First-principles data

At the r2SCAN+rVV10//rev-vdW-DF2 level, HCHO adsorbed on Ni/Si-terminated NiSi(010) (axes b < a < c) (remark: the same calculation in rev-vdW-DF2 missed its lab check on binding energies) shows a Gibbs adsorption energy within the harmonic approximation at 200 °C and 10 Pa of -1.44 eV, a Gibbs adsorption energy within the harmonic approximation at 300 °C and 10 Pa of -1.18 eV and a Gibbs adsorption energy within the harmonic approximation at 400 °C and 10 Pa of -0.92 eV.
According to rev-vdW-DF2, adsorbed I2 on silicon-terminated MoSi2(10-11) (hexagonal polymorph) (remark: this method missed its lab check on binding energies; some starts fell apart, so it may be short-lived) has a Gibbs adsorption energy within the harmonic approximation at 200 °C and 10 Pa of 0.19 eV, a Gibbs adsorption energy within the harmonic approximation at 300 °C and 10 Pa of 0.42 eV and a Gibbs adsorption energy within the harmonic approximation at 400 °C and 10 Pa of 0.65 eV.
According to r2SCAN+rVV10//rev-vdW-DF2, adsorbed acacH on Cu(111) (Hacac: acetylacetone (enol)) (remark: the same calculation in rev-vdW-DF2 missed its lab check on binding energies) has a Gibbs adsorption energy within the harmonic approximation at 200 °C and 10 Pa of 0.41 eV, a Gibbs adsorption energy within the harmonic approximation at 300 °C and 10 Pa of 0.66 eV and a Gibbs adsorption energy within the harmonic approximation at 400 °C and 10 Pa of 0.90 eV.
According to rev-vdW-DF2, AlCl3 adsorbed on Rh(211) (remark: this method missed its lab check on binding energies; some starts fell apart, so it may be short-lived) has a Gibbs adsorption energy within the harmonic approximation at 200 °C and 10 Pa of -1.77 eV, a Gibbs adsorption energy within the harmonic approximation at 300 °C and 10 Pa of -1.52 eV and a Gibbs adsorption energy within the harmonic approximation at 400 °C and 10 Pa of -1.28 eV.
At the r2SCAN+rVV10//rev-vdW-DF2 level, SiH3N(CH3)2 on Ni-terminated δ-Ni2Si(100), indexed with b < a < c (remark: the same calculation in rev-vdW-DF2 missed its lab check on binding energies; some starts fell apart, so it may be short-lived) shows a Gibbs adsorption energy within the harmonic approximation at 200 °C and 10 Pa of -1.11 eV, a Gibbs adsorption energy within the harmonic approximation at 300 °C and 10 Pa of -0.81 eV and a Gibbs adsorption energy within the harmonic approximation at 400 °C and 10 Pa of -0.52 eV.
According to RPBE//rev-vdW-DF2, a single adsorbed Cl atom on Si-terminated IrSi(011), cell axes ordered b < a < c (remark: the same calculation in rev-vdW-DF2 missed its lab check on binding energies) has a Gibbs adsorption energy within the harmonic approximation at 200 °C and 10 Pa of -2.31 eV, a Gibbs adsorption energy within the harmonic approximation at 300 °C and 10 Pa of -2.11 eV and a Gibbs adsorption energy within the harmonic approximation at 400 °C and 10 Pa of -1.91 eV.
According to RPBE//rev-vdW-DF2, CH2NH adsorbed on Si-terminated TiSi2(111) (Strukturbericht C54) (remark: the same calculation in rev-vdW-DF2 missed its lab check on binding energies) has a Gibbs adsorption energy within the harmonic approximation at 200 °C and 10 Pa of 0.37 eV, a Gibbs adsorption energy within the harmonic approximation at 300 °C and 10 Pa of 0.65 eV and a Gibbs adsorption energy within the harmonic approximation at 400 °C and 10 Pa of 0.92 eV.
According to rev-vdW-DF2, the C(CH3)CH2CH2CH2CH ring adsorbed on Ir(111) (remark: this method missed its lab check on binding energies) has a Gibbs adsorption energy within the harmonic approximation at 200 °C and 10 Pa of -0.04 eV, a Gibbs adsorption energy within the harmonic approximation at 300 °C and 10 Pa of 0.26 eV and a Gibbs adsorption energy within the harmonic approximation at 400 °C and 10 Pa of 0.55 eV.
According to rev-vdW-DF2, adsorbed Al(CH3)F2 on Mo(110) (remark: this method missed its lab check on binding energies; some starts fell apart, so it may be short-lived) has a Gibbs adsorption energy within the harmonic approximation at 200 °C and 10 Pa of -0.51 eV, a Gibbs adsorption energy within the harmonic approximation at 300 °C and 10 Pa of -0.25 eV and a Gibbs adsorption energy within the harmonic approximation at 400 °C and 10 Pa of 0.00 eV.
According to r2SCAN+rVV10//rev-vdW-DF2, adsorbed CHCOH on Ru(10-11) (remark: the same calculation in rev-vdW-DF2 missed its lab check on binding energies) has a Gibbs adsorption energy within the harmonic approximation at 200 °C and 10 Pa of -2.90 eV, a Gibbs adsorption energy within the harmonic approximation at 300 °C and 10 Pa of -2.63 eV and a Gibbs adsorption energy within the harmonic approximation at 400 °C and 10 Pa of -2.36 eV.
According to r2SCAN+rVV10//rev-vdW-DF2, HMe-amd adsorbed on Al/Ni-terminated NiAl(110) (HMe-amd: N,N'-dimethylacetamidine) (remark: the same calculation in rev-vdW-DF2 missed its lab check on binding energies) has a Gibbs adsorption energy within the harmonic approximation at 200 °C and 10 Pa of 0.00 eV, a Gibbs adsorption energy within the harmonic approximation at 300 °C and 10 Pa of 0.32 eV and a Gibbs adsorption energy within the harmonic approximation at 400 °C and 10 Pa of 0.64 eV.
According to optB88-vdW//rev-vdW-DF2, SiCl3CH2CHCH2 adsorbed on Si-terminated MnP-type RhSi(011) (axes b < a < c) (remark: the same calculation in rev-vdW-DF2 missed its lab check on binding energies) has a Gibbs adsorption energy within the harmonic approximation at 200 °C and 10 Pa of 0.27 eV, a Gibbs adsorption energy within the harmonic approximation at 300 °C and 10 Pa of 0.58 eV and a Gibbs adsorption energy within the harmonic approximation at 400 °C and 10 Pa of 0.89 eV.